MgRhBi (F-43m) / DFT-r2SCAN / ωp: 6.25 eV / vF,rms: 7.39 ×10⁵ m/s / electrical resistivity times electron MFP: 9.47 ×10⁻¹⁶ Ω m²